{"formula": "ZnO", "case": "Tc substituting for Zn, charge +2, spin 1/2, about Cs symmetry, nucleus: Tc with 5 O at 1.84 to 2.15 Å, part of the defect and with the most spin", "xc": "HSE06", "remark": "not checked against measurements; the ground state is unsure; the sign means little, as η is near 1", "quadrupole coupling constant CQ of ⁹⁹Tc [MHz]": 70.5, "EFG asymmetry parameter η": 0.95}